HfO₈TiZr₂ (I-42m), uniaxial strain ∥ [100]: +3%
functional: r2SCAN
harmonic mean of the directional hole effective masses: 1.720 m_0
E(ε) − E(0): 10.14 meV per atom
uniaxial normal stress (compression negative): 10.04 GPa